A neutral vacant Pt site (site 2 of 3) in Pt5Se8Te2 [#164] (45-atom cell, from the pure elements) was studied in r2SCAN+D3(BJ), where its formation enthalpy equals 2.18 eV.

Ni3CoY2Si2Ge2 [#24] was studied in r²SCAN, where its formation energy from the elements equals -0.77 eV atom⁻¹.

Sc3PdO [Cmcm] was studied in HSE06, where its density of electronic states g(E) within roughly 0.2 eV on either side of the Fermi level equals 0.639 states/eV per atom.

C substituting for P in a sheet of CaPS3 (1 in 6) was studied in N12-SX (remark: doubtful: the cell's symmetry or starting geometry may have kept it from a lower structure), where its electron affinity (EA) equals 6.31 eV.

Within PBEsol, InPbCsBr4Cl2 [#5] is found to have a me* of 0.98 mₑ.

Within r2SCANh, a neutral native Ag interstitial in AgFrGeF6 [#149] (27-atom cell) is found to have a calculated largest gap near EF of 2.200 eV, a calculated energy separation between the highest filled and lowest empty states of 0.775 eV, a M_tot per cell of 0.998 μB and a maximum spin magnetic moment on a single atom of 0.314 μB.

Al7GaSb8 [#25] was studied in SevenNet-l3i5 (machine-learned potential), where its volume equals 30.2 Å3/atom.

Within MS-PBEl, the (11-20) facet of IrO3 [#167] (12.0 Å film) is found to have a density of electronic states g(E) within roughly 0.2 eV on either side of the Fermi level of 0.499 states/eV per atom.

The (110) facet of BiZnCu [#216] (10.9 Å film) was studied in HISS, where its work function equals 4.55 eV.

SnAl3Hf12 [#123] was studied in r²SCAN, where its a equals 4.321 Å and its c-axis lattice parameter equals 17.56 Å.

Within PBEsol, Fe substituting for Mn (next to 8 Mn) in Mn3Co [Fm-3m] (1 in 24) (remark: doubtful) is found to have an energy of substitution of -0.13 eV.

Within HSE06, Co4YBaP4 [#123] is found to have a calculated VBM–CBM gap of 0.00 eV.

Hg substituting for Sc (site 1 of 4) in Sc4HfTiO10 [Cm] (1 in 12) was studied in r²SCAN, where its calculated largest gap near EF equals 2.770 eV and its calculated energy separation between the highest filled and lowest empty states equals 0.490 eV.

Within r²SCAN, NiZn5Se8 [#216] is found to have an a of 10.53 Å, a density of 5.792 g/cm3, an avg. NN distance rNN of 2.406 Å and an average distance d_avg from Zn to the 4 nearest atoms of 2.538 Å.

The (100) surface of MgMnBi2S4Br2 [C2/m] (12.5 Å film) was studied in HSE06 (remark: not the ground state), where its net magnetization equals 0.50 μB per atom.

δ-AuSn [P63/mmc] was studied in HISS, where its density of electronic states g(E) within roughly 0.4 eV on either side of the Fermi level equals 0.274 states/eV per atom.

Cu3Co [#12] was studied in PBEsol, where its volume equals 11.1 Å3/atom.

A neutral vacant F site (4-fold site) in RbCsTeF6 [#143] (27-atom cell) was studied in LDA (remark: doubtful), where its calculated largest gap near EF equals 2.243 eV.

IrInO4 [P2/c] was studied in SCAN+rVV10 (remark: doubtful: it includes the strain energy of another functional's geometry), where its formation energy from the elements equals -1.18 eV atom⁻¹.

Nb at the Mo position (site 4 of 4) in Mo4Ge3Si5 [#99] (1 in 16) was studied in r²SCAN, where its a equals 3.249 Å, its c-axis lattice parameter equals 15.98 Å, its avg. dopant–NN distance (10 neighbors) equals 2.654 Å and its relative change in mean atomic volume equals 0.511 %.

Within r²SCAN, the (101) facet of Sn4SbAs2 [#121] (10.5 Å film) is found to have a work function of 4.45 eV.

Within SOGGA, the (001) surface of CoCr2Se4 [C2/m] (16.3 Å film) is found to have a work function of 4.73 eV.

Hf at the Ti position in Sn2V5Ti [#115] (1 in 4) was studied in r²SCAN, where its energy of substitution equals 0.56 eV.

Within HSE06, a neutral vacant Sc site in ZnAg3Sc2Mg2 [#115] (32-atom cell) is found to have a density of electronic states g(E) within roughly 0.4 eV on either side of the Fermi level of 0.493 states/eV per atom.